Computed values

DD-PBE0 on r2SCAN+rVV10 geometries gives RP Sr₂TiO₄ (coherent (001) epitaxy on SrRuO₃, no misfit relaxation, film symmetry I4/mmm) (remark: not checked against measurements) a theoretical E_gap of 3.77 eV.
LDA predicts that layered hexagonal (held flat) Al0.67Sc0.33N with B on 16.7% of the cation sites (clamped to the wurtzite phase's (0001) plane at -1% biaxial strain, one quasi-random Al24Sc16B8N48 cell) (remark: the same calculation in HSE06 missed its lab check) has a theoretical E_gap (counting any defect levels) of 1.59 eV.
HSE06 on r2SCAN+rVV10 geometries gives TiO₂ in the rutile structure ((110) film strained 50% of the way to the lattice of RuO2, space group Cmm2) (remark: not checked against measurements) a theoretical E_gap of 3.44 eV.
HSE06 on r2SCAN+rVV10 geometries predicts that (Nb, N)-codoped ZrO₂ in the antipolar Pbca structure (3.12% cation and 1.56% anion substitution, respectively) (σ = 0, single SQS configuration, Zr₃₁NbO₆₃N) (remark: not checked against measurements) has a theoretical E_gap (counting any defect levels) of 4.47 eV.
HSE06 on r2SCAN+rVV10 geometries predicts that polar orthorhombic (Pca21) Hf₀.₅Zr₀.₅O₂ with Ca on 3.12% of the cation sites and compensating vacancies on 1.56% of the O sites ((001) film, -3% biaxial strain, one Zr₁₆Hf₁₅CaO₆₃ SQS) (remark: not checked against measurements) has a theoretical E_gap (counting any defect levels) of 5.19 eV.
HSE06 on r2SCAN+rVV10 geometries predicts that polar orthorhombic (Pca21) HfO₂ with Ca on 3.12% of the cation sites and compensating vacancies on 1.56% of the O sites (Hf₃₁CaO₆₃ SQS supercell, one configuration, matched to the polar phase's (001) plane at +1% biaxial strain, own lowest-energy orientation) (remark: not checked against measurements) has a theoretical E_gap (counting any defect levels) of 5.23 eV.
r2SCAN+rVV10 gives a rocksalt (RS) Al₀.₇₅Sc₀.₂₅N supercell with 18.8 substitutional Be atoms per 100 cation sites and 6.25 compensating vacancies per 100 N sites (σ = 0, single SQS configuration, Al₂₇Sc₁₂Be₉N₄₅) (remark: the same calculation in HSE06 missed its lab check) a theoretical E_gap (counting any defect levels) of 1.86 eV.
HSE06 predicts that the tetragonal (P42/nmc) phase of Hf₀.₅Zr₀.₅O₂ doped with Zn on 3.12% of cation sites, with 1.56% of the O sites vacant for charge compensation (σ = 0, single SQS configuration, Zr₁₆Hf₁₅ZnO₆₃) (remark: not checked against measurements; the tetragonal cell is distorted, and is tetragonal only on average) has a theoretical E_gap (counting any defect levels) of 5.70 eV.